DFT results

r²SCAN run on Mn₄WNb₅(110) [No. 123], slab thickness = 8.7 Å finished: near-Fermi-level density of states (DOS, window half-width ≈ 0.2 eV) = 0.757 states/eV per atom, spin polarisation in the vicinity of the Fermi level = -9.50 %, largest on-site spin moment = 3.253 μ_B
GGA-PBEsol run on Sn₂CdMgPb₂Se₆ [No. 5] (remark: doubtful: it relaxed to a cell whose proportions differ from the given one's by over 8%) finished: atomic volume = 25.5 Å^3/atom
HSE run on Pd₉TaMg₂ [No. 123], neutral missing Pd atom (site 1 of 4), simulation box of 24 atoms finished: near-Fermi-level density of states (DOS, window half-width ≈ 0.4 eV) = 0.404 states/eV per atom
PET-OMat-S+D3(BJ) (machine-learned potential) run on Sb₂S₂Te [No. 166], atomically thin sheet, 1L finished: cleavage energy E_cl = 0.32 J/m2